When TiMo2Si2C5 in #160 (+4.5% uniaxial deformation along [1-100], cell otherwise fixed) is calculated with SevenNet-0 (machine-learned potential), the strain energy is 20.62 meV atom⁻¹ and the uniaxial stress (+ tensile, − compressive) is 12.29 GPa.
When 1T-SnSe2 (strained +5.4% in shear between [1-100] and [0001]) is calculated with SevenNet-l3i5+D3(BJ) (machine-learned potential), the strain energy is 2.258 meV atom⁻¹ and the shear stress τ is 0.486 GPa.
We ran PET-MAD-S 1.6 (machine-learned potential) on Ta2O5 in #65 (+1.2% isotropic strain within the (010) plane) and found that its strain energy is 6.201 meV atom⁻¹ and its average in-plane normal stress (+ tensile, − compressive) is 5.793 GPa.
When Mo3Ru3Co in #160 (+3% isotropic strain within the (0001) plane) is calculated with PET-OMat-S (machine-learned potential), the strain energy is 34.57 meV atom⁻¹ and the average in-plane normal stress (+ tensile, − compressive) is 12.09 GPa.
When a free-standing 2D crystal of ordered W0.5Mo0.5S2 (uniaxially strained in-plane by +6%, normal to a shortest lattice vector) is calculated with PET-OMat-S (machine-learned potential), the strain energy is 36.06 meV atom⁻¹ and the σ2D (uniaxial, tensile positive) is 6.399 N/m.
We ran SCAN on Cs2PtC2 in #164 (+1.5% uniaxial deformation along [0001]) and found that its strain energy is 4.971 meV atom⁻¹ and its uniaxial stress (+ tensile, − compressive) is 3.808 GPa.
When W3Al in #71 (+3.6% uniaxial deformation along [001]) is calculated with EAM (force field), the strain energy is 18.54 meV atom⁻¹ and the uniaxial stress (+ tensile, − compressive) is 10.14 GPa.
When ordered Al1.5Ga0.5O3 in #148 (-2% isotropic strain within the (0001) plane) is calculated with PET-MAD-S 1.6 (machine-learned potential), the strain energy is 12.47 meV atom⁻¹ and the average in-plane normal stress (+ tensile, − compressive) is -11.68 GPa.
When alpha-Li3N (-1.5% isotropic strain within the (10-10) plane) is calculated with PET-MAD-S 1.6 (machine-learned potential), the strain energy is 2.060 meV atom⁻¹ and the average in-plane normal stress (+ tensile, − compressive) is -1.971 GPa.
We ran WC on Cs2TiF6 in #164 (-1.5% isotropic strain within the (0001) plane) and found that its strain energy is 1.413 meV atom⁻¹ and its average in-plane normal stress (+ tensile, − compressive) is -0.839 GPa.
When ordered Sn0.25Si0.75 in #156 (+1.6% uniaxial deformation along [11-20], cell otherwise fixed) is calculated with PBEsol (remark: doubtful: it includes the strain energy of another functional's geometry), the strain energy is -0.173 meV atom⁻¹.
We ran PET-OMAD-S (machine-learned potential) on ordered Cd0.5Hg0.5Te in #26 (+1.2% uniaxial deformation along [100]) and found that its strain energy is 0.497 meV atom⁻¹ and its uniaxial stress (+ tensile, − compressive) is 0.387 GPa.
We ran MACE-MPA-0+D3(BJ) (machine-learned potential) on WMoS2Se2 in Pm (+1.5% biaxial strain in the (001) plane) and found that its strain energy is 6.625 meV atom⁻¹ and its average in-plane normal stress (+ tensile, − compressive) is 3.613 GPa.
We ran PET-OMAD-S (machine-learned potential) on SnSi2 in #119 (-2.25% (001) biaxial strain, out-of-plane dimension fixed) and found that its strain energy is 12.23 meV atom⁻¹ and its average in-plane normal stress (+ tensile, − compressive) is -3.744 GPa.
We ran PBEsol on In2AlSb2As in #156 (+2.4% (0001) biaxial strain, out-of-plane dimension fixed) and found that its strain energy is 11.44 meV atom⁻¹ and its average in-plane normal stress (+ tensile, − compressive) is 2.633 GPa.
When CsSc3Au2Te6 in #12 (-1.5% uniaxial deformation along [010]) is calculated with SevenNet-0 (machine-learned potential), the strain energy is 0.774 meV atom⁻¹ and the uniaxial stress (+ tensile, − compressive) is -0.522 GPa.
When ordered W0.5Mo0.5Te1.25S0.25Se0.5 in #8 (-2.4% isotropic strain within the (100) plane) is calculated with rVV10, the strain energy is 14.64 meV atom⁻¹ and the average in-plane normal stress (+ tensile, − compressive) is -4.183 GPa.
We ran PBEsol on bromellite (BeO) (+0.8% isotropic strain within the (10-10) plane) and found that its strain energy is 1.183 meV atom⁻¹ and its average in-plane normal stress (+ tensile, − compressive) is 3.834 GPa.
We ran MACE-MPA-0+D3(BJ) (machine-learned potential) on alpha-Si3N4 in #159 (+1.5% uniaxial deformation along [1-100], cell otherwise fixed) and found that its strain energy is 2.990 meV atom⁻¹ and its uniaxial stress (+ tensile, − compressive) is 6.093 GPa.
When Ba2TiSnO6 in #123 (-0.75% isotropic strain within the (110) plane) is calculated with PBEsol, the strain energy is 1.809 meV atom⁻¹ and the average in-plane normal stress (+ tensile, − compressive) is -2.673 GPa.
When SiO2 in #46 (+2% isotropic strain within the (001) plane) is calculated with WC, the strain energy is 5.199 meV atom⁻¹ and the average in-plane normal stress (+ tensile, − compressive) is 2.345 GPa.
When CuNi3Zn4 in #139 (+1.6% (001) biaxial strain, out-of-plane dimension fixed) is calculated with PET-OMat-S (machine-learned potential), the strain energy is 5.472 meV atom⁻¹ and the average in-plane normal stress (+ tensile, − compressive) is 4.326 GPa.
We ran PET-MAD-S 1.6+D3(BJ) (machine-learned potential) on ordered W0.75Mo0.25S2 in #44 (-3% uniaxial deformation along [100]) and found that its strain energy is 12.38 meV atom⁻¹ and its uniaxial stress (+ tensile, − compressive) is -7.517 GPa.
We ran r²SCAN on Cu6STe5 in #25 (+1% isotropic strain within the (001) plane) (remark: doubtful: it includes the strain energy of another functional's geometry) and found that its strain energy is -0.583 meV atom⁻¹.